Crystal & Space group & System & Method & Remark & Result \\
\hline
Ga$_8$Ir$_4$B (102) surface & I4$_1$/acd & - & r2SCAN & on (102), nearest to Ir & r2SCAN activation energy for H$_2$ dissociation from the gas phase 0.06 eV; r²SCAN transition state energy for dissociative chemisorption of H$_2$ 0.06 eV \\
Co$_4$SiP$_3$ (011) surface & Pm & - & r2SCAN & on the SiP side of (011), nearest to Co & r2SCAN activation energy for H$_2$ dissociation from the gas phase 0.15 eV \\
BaTiN2 & Pbca & (001) surface & r2SCAN & on (001), with the saddle 0.42 eV below the gas & r2SCAN activation energy for H$_2$ dissociation from the gas phase 0 eV \\
AlLa$_3$O (100) surface & Pm$\bar{3}$m & - & the study of a molecule's splitting in DFT (r²SCAN, on a path from the gas that only a learned potential relaxed) & on the La2O side of (100) & r2SCAN activation energy for H$_2$ dissociation from the gas phase 0 eV \\
MgLi$_4$O$_3$ (100) surface & Pbcn & - & r2SCAN & on (100), nearest to Li and O & r2SCAN activation energy for H$_2$ dissociation from the gas phase 0.13 eV; r²SCAN transition state energy for dissociative chemisorption of H$_2$ 0.13 eV \\
Hf$_3$GeO$_8$ (001) surface & I$\bar{4}$2m & - & r2SCAN & on the second side of (001), next to Hf and O & r2SCAN activation energy for H$_2$ dissociation from the gas phase 0.63 eV; H$_2$ dissociation barrier relative to the adsorbed molecule at the r2SCAN level 0.74 eV; r²SCAN transition state energy for dissociative chemisorption of H$_2$ 0.63 eV; final-state energy for H$_2$ dissociation onto adjacent sites (r2SCAN) 0.51 eV \\
ZrOs2Si2 & Pbca & (010) surface & r2SCAN & on (010), nearest to Os & r2SCAN activation energy for H$_2$ dissociation from the gas phase 0.19 eV; r²SCAN transition state energy for dissociative chemisorption of H$_2$ 0.19 eV \\
Hf3Hg2C2 & R-3m & (0001) surface & r2SCAN & on (0001), nearest to Hg & r2SCAN activation energy for H$_2$ dissociation from the gas phase 0.65 eV \\
Th$_3$SrCN$_3$ (100) surface & Pm$\bar{3}$m & - & r2SCAN & on the SrThN2 side of (100), next to N, Sr and Th & r2SCAN activation energy for H$_2$ dissociation from the gas phase 0.05 eV; r²SCAN transition state energy for dissociative chemisorption of H$_2$ 0.05 eV \\
CrTiC$_2$ (10$\bar{1}$4) surface & R$\bar{3}$m & - & r2SCAN & on (10−14), next to C and Ti & r2SCAN activation energy for H$_2$ dissociation from the gas phase 0.5 eV; H$_2$ dissociation barrier relative to the adsorbed molecule at the r2SCAN level 0.65 eV; r²SCAN transition state energy for dissociative chemisorption of H$_2$ 0.50 eV; final-state energy for H$_2$ dissociation onto adjacent sites (r2SCAN) 0.34 eV \\
SnAl$_2$ZnAs$_4$ (102) surface & I$\bar{4}$2m & - & r2SCAN & on (102), next to Al and As & r2SCAN activation energy for H$_2$ dissociation from the gas phase 0.57 eV; H$_2$ dissociation barrier relative to the adsorbed molecule at the r2SCAN level 0.62 eV; r²SCAN transition state energy for dissociative chemisorption of H$_2$ 0.57 eV; final-state energy for H$_2$ dissociation onto adjacent sites (r2SCAN) -0.43 eV \\
InK$_3$O$_3$ (11$\bar{1}$) surface & C2/m & - & the study of a molecule's splitting in DFT (r²SCAN, on a path from the gas that only a learned potential relaxed) & on (11−1) & r2SCAN activation energy for H$_2$ dissociation from the gas phase 0 eV \\
Ti$_3$RhSe$_6$ (2$\bar{1}$$\bar{1}$2) surface & P$\bar{3}$1m & - & r2SCAN & on (2−1−12), with the saddle 0.40 eV below the gas & r2SCAN activation energy for H$_2$ dissociation from the gas phase 0 eV \\
Al$_3$La$_2$Si$_3$ (0001) surface & P3m1 & - & r2SCAN & on the first side of (0001), next to Al and Si & r2SCAN activation energy for H$_2$ dissociation from the gas phase 0.75 eV; r²SCAN transition state energy for dissociative chemisorption of H$_2$ 0.75 eV; final-state energy for H$_2$ dissociation onto adjacent sites (r2SCAN) 0.06 eV \\
InRh12Sb10Se13 & P3 & (10-11) surface & the study of a molecule's splitting in DFT (r²SCAN, on a path from the gas that only a learned potential relaxed) & on the SbSe5 side of (10−11) & r2SCAN activation energy for H$_2$ dissociation from the gas phase 0 eV \\
AlCu$_4$Ni (0001) surface & P$\bar{6}$ & - & r2SCAN & on the NiCuAl side of (0001), nearest to Ni & r2SCAN activation energy for H$_2$ dissociation from the gas phase 0.1 eV; H$_2$ dissociation barrier relative to the adsorbed molecule at the r2SCAN level 0.06 eV; r²SCAN transition state energy for dissociative chemisorption of H$_2$ -0.20 eV; final-state energy for H$_2$ dissociation onto adjacent sites (r2SCAN) -0.73 eV \\